Calculated properties

When monoclinic ordered Mo0.75W0.25S3 (Cm, monoclinic) is calculated with rev-vdW-DF2, the CBM effective mass is 1.16 m0.
We ran PET-OMAD-S (machine-learned potential) on BaBiO3 (Pm-3m) (at 2 GPa) and found that its Voigt–Reuss–Hill shear modulus is 60.81 GPa, its polycrystalline Young's modulus (Hill) is 156.5 GPa, its stiffness matrix element C11 is 247.3 GPa, its stiffness matrix element C12 is 59.61 GPa, its stiffness matrix element C44 is 45.16 GPa and its ν_H is 0.287.
When tetragonal Ge1 Ta1 Ti1 (P4/nmm, tetragonal) (lattice parameters set to HfTaGe values) is calculated with PBEsol, the reflectance at 589 nm is 53.83 %, the index of refraction n for 589 nm light is 3.655, the optical extinction coefficient at a wavelength of 589 nm is 3.162, the index of refraction n for 193 nm light is 1.752 and the optical extinction coefficient at a wavelength of 193 nm is 2.525.
When SnGe2S4Te2 (Cm) is calculated with rVV10, the cell volume per atom is 24.8 A^3/atom.
When orthorhombic Ag2 Bi1 In3 (Fmm2, orthorhombic) is calculated with HSE06 (remark: without LO-TO splitting), the highest Γ-point phonon frequency is 153 1/cm.
When orthorhombic B4 Cr2 In1 Mo1 (Pmmm, orthorhombic) is calculated with PBEsol, the bulk modulus B is 225 GPa.
We ran LDA on monoclinic P4 V1 (C2/c, monoclinic) (+0.5% (100) biaxial strain) and found that its mean density of states in a window of roughly ±0.2 eV centred on E_F is 0.488 states/eV per atom.
We ran r2SCAN+rVV10 on trigonal Mo1 Pd1 Se6 Zr1 (P3m1, trigonal) and found that its calculated density is 6.334 g cm⁻³, its mean distance to the closest neighbouring atom is 2.580 angstrom, its lattice parameter along the a axis is 3.623 angstrom, its unit-cell parameter c is 17.70 angstrom and its mean distance d_avg of the 6 nearest atoms from the Pd site is 2.492 angstrom.
We ran LDA on SrPdNiAl5 (Imm2) (remark: doubtful: it includes the strain energy of another functional's geometry) and found that its formation energy from the elements is -0.59 eV per atom.
We ran r2SCAN+D3(BJ) on monoclinic C3 Nb5 S6 Ta1 (Cm, monoclinic) and found that its calculated density is 6.113 g cm⁻³, its mean distance to the closest neighbouring atom is 2.326 angstrom, its lattice parameter along the a axis is 5.677 angstrom, its lattice parameter b is 9.832 angstrom, its unit-cell parameter c is 8.717 angstrom and its conventional-cell β is 102.6 deg.
We ran SOGGA on rhombohedral Au4 Ca1 P2 (R-3m, rhombohedral) and found that its mean density of states in a window of roughly ±0.2 eV centred on E_F is 0.200 states/eV per atom.
We ran r2SCAN on tetragonal Fe1 O4 Sb1 (I4_1md, tetragonal) (+1.2% (001) biaxial strain) and found that its net magnetization is 0.00 μB per atom.
We ran r2SCAN on Bi3SbS3 (P21/m) (-2% biaxial strain in the (100) plane) and found that its lattice parameter along the a axis is 9.010 angstrom, its lattice parameter b is 4.077 angstrom, its unit-cell parameter c is 11.76 angstrom, its calculated density is 6.503 g cm⁻³, its mean distance to the closest neighbouring atom is 2.712 angstrom and its minimum distance from Sb to its nearest neighbors is 2.942 angstrom.
We ran HSEsol on monoclinic C2H8MgN2O4S2 (P2_1/c, monoclinic) (at 2 gigapascals) and found that its theoretical lowest direct band-gap energy E_dir is 5.330 eV.
When trigonal Cl6 Fe1 K1 Lu1 (P312, trigonal) is calculated with TPSS, the net magnetization is 0.44 μB per atom.
When LuI3 (P63/m) (+3.6% shear strain between [0001] and [11-20]) is calculated with r2SCAN+D3(BJ) (remark: doubtful: the differences between the cells may be largely numerical noise or rounding), the CBM effective mass is 0.78 m0.